| crystal | space group | case | experiment | method | calculated smallest direct gap [eV] |
|---|---|---|---|---|---|
| ZnTe | F-43m | (110) surface, 10.9 Å film | bulk ZnTe (F-43m): band gap 2.3 eV (bulk) | PBE0@PBE | 3.132 |